Calculated properties

crystal	functional	valence offset (film less substrate) [eV]	conduction offset (film less substrate) [eV]
orthorhombic BaPbO3(121)/rhombohedral Ba2BiSbO6(11-20)	r²SCAN+rVV10 with HSE06 band edges	-0.59	-2.77